Simulation summary

compound  space group  theory  remark  highest phonon wavenumber at q = 0 (without LO–TO splitting) [1/cm]
Sn2Ge3S2Te3  Cm  PET-MAD-S 1.6 (machine-learned potential)  without LO-TO splitting  259